compound & symmetry & case & functional & result \\
\hline
YRuZn$_{2}$ & I4/mmm & (100) facet, 6.0 Å thick film & PBEsol & vacuum work function 4.19 eV \\
ZrIr$_{2}$Ni & P4/mmm & Co-on-Ni substitution (Co$_{Ni}$), 1 in every 8 substituted & HSE06 & DOS within ~0.4 eV of E$_{F}$ 0.525 states/eV per atom \\